Computed values

crystal & system & theory & remark & result \\
\hline
amorphous Ga-Zn oxide (Ga:Zn = 1:1) & Ga atom (neighbours O at 1.82, 1.88 and 1.89 Å; nearest metal Zn at 3.16 Å; 1.81 Å from the defect) with the most spin in its sphere at an O vacancy (charge +1; the missing O was bonded to 2 Ga and 1 Zn; nearest metals Ga at 1.8 Å, Zn at 2.1 Å, Ga at 2.6 Å, Zn at 3.2 Å and Ga at 3.5 Å) & LAK on r²SCAN geometries & a learned potential made the glass; this form is never the stable one in HSE06 & net s spin on the atom (in its PAW sphere) 0.119 electrons; net p spin on the atom (in its PAW sphere) 0.112 electrons; net d spin on the atom (in its PAW sphere) 0.003 electrons \\
reduced-density amorphous InGaZnO4 (ρ = 5.24 g cm⁻³) & O atom (neighbours Zn at 1.92 Å (which has 4 O), Zn at 1.99 Å (4 O), In at 2.03 Å (4 O), Zn at 2.32 Å (4 O); 3.57 Å from the defect) at an O vacancy holding one H (charge 0; as H on metal; the missing O was bonded to 2 In and 2 Zn; nearest metals In at 1.8 Å, In at 2.2 Å, Zn at 2.3 Å, Zn at 2.5 Å and Ga at 4.0 Å) & LAK on r²SCAN geometries & a learned potential made the glass; this form is never the stable one in HSE06 & net s spin on the atom (in its PAW sphere) 0.005 electrons; net p spin on the atom (in its PAW sphere) 0.055 electrons \\
a-InGaO (In:Ga = 3:1) & In atom (neighbours O at 2.07, 2.13, 2.15, 2.21, 2.27 and 2.43 Å; nearest metal Ga at 2.94 Å; 4.46 Å from the defect) at an O vacancy holding one H (charge 0; as H on metal; the missing O was bonded to 2 In and 1 Ga; nearest metals In at 2.0 Å, In at 2.1 Å, In at 3.4 Å, In at 3.5 Å and In at 3.7 Å) & LAK on r²SCAN geometries & a learned potential made the glass; this form is never the stable one in HSE06 & net s spin on the atom (in its PAW sphere) 0.001 electrons; net p spin on the atom (in its PAW sphere) 0.000 electrons; net d spin on the atom (in its PAW sphere) 0.001 electrons \\
amorphous Ga-Zn oxide (Ga:Zn = 1:2) & Zn atom (neighbours O at 1.95, 2.10 and 2.16 Å; nearest metal Ga at 2.85 Å; 3.02 Å from the defect) with the most spin in its sphere at an O vacancy holding one H (charge 0; as H on metal; the missing O was bonded to 1 Ga and 3 Zn; nearest metals Ga at 1.8 Å, Zn at 2.1 Å, Zn at 2.2 Å, Zn at 3.0 Å and Ga at 3.3 Å) & HSE06 on r²SCAN geometries & a learned potential made the glass; this form is never the stable one in HSE06 & net s spin on the atom (in its PAW sphere) 0.153 electrons; net p spin on the atom (in its PAW sphere) 0.071 electrons; net d spin on the atom (in its PAW sphere) -0.008 electrons \\
amorphous mixed oxide of indium, gallium and zinc in the atomic proportions 4:1:1 & In atom (neighbours O at 2.05, 2.14, 2.15, 2.17 and 2.19 Å; nearest metal In at 3.25 Å; 5.21 Å from the defect) at an O vacancy holding one H (charge 0; as H on metal; the missing O was bonded to 3 In and 1 Ga; nearest metals In at 2.1 Å, In at 2.4 Å, Ga at 2.6 Å, In at 3.0 Å and In at 3.0 Å) & HSE06 on r²SCAN geometries & a learned potential made the glass; this form is never the stable one in HSE06 & net s spin on the atom (in its PAW sphere) 0.002 electrons; net p spin on the atom (in its PAW sphere) 0.002 electrons; net d spin on the atom (in its PAW sphere) 0.001 electrons \\
amorphous In-Ga-Zn oxide (In:Ga:Zn = 1:3:2) & In atom (neighbours O at 2.06, 2.07, 2.07, 2.24 and 2.36 Å; nearest metal Ga at 3.05 Å; 3.46 Å from the defect) at an O vacancy (charge +1; the missing O was bonded to 1 In, 1 Ga and 1 Zn; nearest metals Ga at 1.7 Å, Zn at 2.0 Å, In at 2.5 Å, Ga at 3.1 Å and In at 3.5 Å) & HSE06 on r²SCAN geometries & a learned potential made the glass; this form is never the stable one in HSE06 & net s spin on the atom (in its PAW sphere) -0.001 electrons; net p spin on the atom (in its PAW sphere) -0.002 electrons; net d spin on the atom (in its PAW sphere) 0.000 electrons \\
non-crystalline Ga2O3 & Ga atom (neighbours O at 1.78, 1.79 and 1.94 Å; nearest metal Ga at 2.70 Å; 1.83 Å from the defect) with the most spin in its sphere at an O vacancy holding one H (charge 0; as H on metal; the missing O was bonded to 3 Ga; nearest metals Ga at 1.1 Å, Ga at 1.8 Å, Ga at 3.0 Å, Ga at 3.5 Å and Ga at 3.7 Å) & HSE06 on r²SCAN geometries & a learned potential made the glass; this form is never the stable one in HSE06 & net s spin on the atom (in its PAW sphere) 0.055 electrons; net p spin on the atom (in its PAW sphere) 0.089 electrons; net d spin on the atom (in its PAW sphere) 0.022 electrons \\
amorphous In-Ga-Zn oxide (In:Ga:Zn = 10:1:1) & O atom (neighbours Zn at 1.98 Å (which has 4 O), In at 2.17 Å (5 O), In at 2.19 Å (5 O), In at 2.47 Å (6 O); 2.48 Å from the defect) at interstitial H (charge 0; as H on metal; nearest metals Zn at 1.7 Å, In at 2.2 Å, In at 2.8 Å, In at 3.0 Å and Ga at 3.2 Å) & HSE06 on r²SCAN geometries & a learned potential made the glass; the structure isn't a minimum in HSE06; this form is never the stable one in HSE06 & net s spin on the atom (in its PAW sphere) 0.004 electrons; net p spin on the atom (in its PAW sphere) 0.104 electrons \\
amorphous mixed oxide of indium, gallium and zinc in the atomic proportions 1:3:6 & H atom (neighbours Zn at 1.81 Å (which has 4 O); nearest O at 2.33 and 2.39 Å) with the most spin in its sphere at interstitial H (charge 0; as H on metal; nearest metals Zn at 1.8 Å, Zn at 2.4 Å, Ga at 2.7 Å, Ga at 2.8 Å and In at 3.3 Å) & r2SCAN & a learned potential made the glass; the structure isn't a minimum in HSE06; this form is never the stable one in HSE06 & net s spin on the atom (in its PAW sphere) 0.270 electrons \\
amorphous mixed oxide of indium, gallium and zinc in the atomic proportions 1:2:1 & O atom (neighbours Zn at 1.86 Å (which has 3 O), Ga at 1.94 Å (6 O), Zn at 1.97 Å (4 O); 2.3 Å from the defect) at interstitial H (charge 0; as H on metal; nearest metals Zn at 1.7 Å, Zn at 2.6 Å, Ga at 2.9 Å, Ga at 3.2 Å and Zn at 3.3 Å) & HSE06 on r²SCAN geometries & a learned potential made the glass; the structure isn't a minimum in HSE06; this form is never the stable one in HSE06 & net s spin on the atom (in its PAW sphere) 0.008 electrons; net p spin on the atom (in its PAW sphere) 0.217 electrons \\
amorphous In-Ga-Zn oxide (In:Ga:Zn = 1:1:2) & Zn atom (neighbours O at 1.90, 1.96 and 2.00 Å; nearest metal Zn at 2.56 Å; 1.77 Å from the defect) with the most spin in its sphere at an O vacancy (charge +1; the missing O was bonded to 1 In, 1 Ga and 2 Zn; nearest metals Zn at 1.8 Å, Zn at 2.1 Å, In at 2.1 Å, Ga at 2.4 Å and Zn at 3.5 Å) & r2SCAN & a learned potential made the glass; it may ionize in a larger cell; this form is never the stable one in HSE06 & net s spin on the atom (in its PAW sphere) 0.044 electrons; net p spin on the atom (in its PAW sphere) 0.048 electrons; net d spin on the atom (in its PAW sphere) 0.013 electrons \\
amorphous In-Ga oxide (In:Ga = 1:1) & Ga atom (neighbours O at 1.80, 1.85 and 1.86 Å; nearest metal In at 2.95 Å; 1.65 Å from the defect) with the most spin in its sphere at an O vacancy (charge +1; the missing O was bonded to 2 In and 1 Ga; nearest metals Ga at 1.7 Å, In at 1.9 Å, In at 2.7 Å, Ga at 3.1 Å and Ga at 3.2 Å) & HSE06 on r²SCAN geometries & a learned potential made the glass; this form is never the stable one in HSE06 & net s spin on the atom (in its PAW sphere) 0.071 electrons; net p spin on the atom (in its PAW sphere) 0.096 electrons; net d spin on the atom (in its PAW sphere) 0.012 electrons \\